Calculated properties

technetium(IV) oxide (P2_1/c) / hybrid DFT (HSE06) / electronic permittivity 8.82 / refractive index 2.97 / birefringence 0.300 / reflectance below the gap 0.246 / electronic polarisability 5.58 Å³ per formula unit
Sr3GeO5 (I4cm) / hybrid DFT (HSE06) / electronic permittivity 3.29 / refractive index 1.81 / birefringence 0.018 / reflectance below the gap 0.084 / electronic polarisability 13.8 Å³ per formula unit